DFT results

formula  symmetry  theory  result
monoclinic Co2Ag3Cl8  C2/m  r²SCAN+U  mean Bader charge (Ag) 0.72 e; mean Bader charge (Co) 1.24 e; mean Bader charge (Cl) -0.58 e
rhombohedral U3Rb3GeSe8  R-3m  r²SCAN+rVV10  mean Bader charge (Rb) 0.80 e; mean Bader charge (U) 1.93 e; mean Bader charge (Ge) 0.76 e; mean Bader charge (Se) -1.12 e
monoclinic ReFeF6  C2/m  r²SCAN+U  mean Bader charge (Fe) 1.66 e; mean Bader charge (Re) 2.58 e; mean Bader charge (F) -0.71 e
triclinic Fe4Mn5O12  P-1  r²SCAN+U  mean Bader charge (Mn) 1.64 e; mean Bader charge (Fe) 1.89 e; mean Bader charge (O) -1.31 e
monoclinic MoScSr4O8  P2/m  r²SCAN+U  mean Bader charge (Sr) 1.60 e; mean Bader charge (Sc) 2.06 e; mean Bader charge (Mo) 2.64 e; mean Bader charge (O) -1.39 e
trigonal PtNpPH  P3m1  r2SCAN meta-GGA  mean Bader charge (Np) 1.70 e; mean Bader charge (Pt) -0.75 e; mean Bader charge (P) -0.69 e; mean Bader charge (H) -0.26 e
orthorhombic CoTi2  Cmcm  r2SCAN meta-GGA  mean Bader charge (Ti) 0.87 e; mean Bader charge (Co) -1.73 e
Zr7Pd3  P63mc  r2SCAN meta-GGA  mean Bader charge (Zr) 0.93 e; mean Bader charge (Pd) -2.17 e
orthorhombic PdCa3  Cmcm  r2SCAN meta-GGA  mean Bader charge (Ca) 0.97 e; mean Bader charge (Pd) -2.90 e
hexagonal Ga3Y5  P63/mcm  r2SCAN meta-GGA  mean Bader charge (Y) 1.42 e; mean Bader charge (Ga) -2.36 e
monoclinic AgLaSrS3  C2/m  r²SCAN+rVV10  mean Bader charge (Ag) 0.35 e; mean Bader charge (Sr) 1.55 e; mean Bader charge (La) 1.89 e; mean Bader charge (S) -1.27 e
monoclinic BiTeO4F  C2/m  r2SCAN meta-GGA  mean Bader charge (Bi) 2.24 e; mean Bader charge (Te) 3.21 e; mean Bader charge (O) -1.17 e; mean Bader charge (F) -0.75 e